Simulation summary

At the HSE06 on r2SCAN geometries level, an O atom (bonded to 2 In and 1 Zn; 3.65 Å from the defect) at an O vacancy (charge +2; the missing O was bonded to 1 In, 1 Ga and 1 Zn; nearest metals Zn at 2.3 Å, Ga at 2.7 Å, In at 3.0 Å, In at 3.1 Å and Ga at 3.4 Å) in amorphous multicomponent oxide with In, Ga and Zn cations in a mole ratio of 2:1:2 (remark: such values missed their lab check; a learned potential made the glass) shows an oxygen-17 quadrupolar coupling C_Q of 4.28 MHz.
At the r2SCAN+rVV10//rev-vdW-DF2 level, SiHI2 adsorbed on Ni/Si-terminated NiSi(111) (remark: the same calculation in rev-vdW-DF2 missed its lab check; some starts fell apart, so it may be short-lived) shows a ΔEf (vs. HI(g), SiH₄(g), H₂(g)) of -2.93 eV.
At the r2SCAN-D4//ωB97X-D3(BJ) level, the gas-phase dissociative ionization e⁻ + GaH(OMe) → GaH + OCH3⁺ (rearranged) + 2 e⁻ (remark: not checked against measurements) shows a minimum energy thermochemically required for the reaction at 0 K of 9.84 eV.
According to r2SCAN+rVV10, the reaction SiH4(g) + Cl* → H* + SiH3Cl(g) (exchange with a surface group; the two bonds swap partners) at a surface Si atom on chlorine-covered silicon (001)-2×1 surface with its in-plane lattice parameter changed by −3.0% (2.22 nm² simulation cell) (remark: not checked against measurements) has a ΔE_ads before reaction (negative if bound) of -0.11 eV, an energy of reaction between isolated reactants and isolated products of -0.05 eV and an energy of the adsorbed products relative to the separated reactants, before desorption of 0.28 eV.
At the DFT-r2SCAN level, an O atom (bonded to 4 In; 3.13 Å from the defect) at an O vacancy holding two H (charge 0; as two H on metals; the missing O was bonded to 4 In; nearest metals In at 2.0 Å, In at 2.1 Å, In at 2.9 Å, In at 3.2 Å and In at 3.6 Å) in a-In₂O₃ (remark: such values missed their lab check; a learned potential made the glass; the structure isn't a minimum in HSE06; the sign means little, as η is near 1) shows an oxygen-17 quadrupolar coupling C_Q of -2.20 MHz and an EFG asymmetry parameter η of 0.90.
According to rev-vdW-DF2, the decomposition of surface-bound SiI₂CH₃ to surface-bound CH₃ and SiI₂ on silicon-terminated C54-TiSi₂(111) (remark: not checked against measurements) has a reaction energy for separately adsorbed reactants and products of 0.32 eV.
At the ωB97X-D3(BJ) level, the gas-phase oxidative addition IrCp(CO) + SiH2Cl2 → IrH(SiHCl2)Cp(CO) shows a Hirshfeld partial charge on Ir in the reaction product of 0.06 e.
At the ωB97M-V/C-PCM//B3LYP-D4 level, the cleavage of the Si–N bond in the silicon nitride model cluster SiF₃-N(SiH₃)₂ by aqueous HF₂⁻ in the presence of NH₄⁺ (explicit solvation by 3 extra waters, 1 molar etchant in preassociated form, associative channel) (remark: this method missed its lab check; in ωB97M-V/SMD it lies below a neighboring minimum, so is no barrier from that side) shows a free energy of the Si–F bond-forming transition state TS1 relative to the isolated reactants at 25 °C of 35.2 kJ mol⁻¹.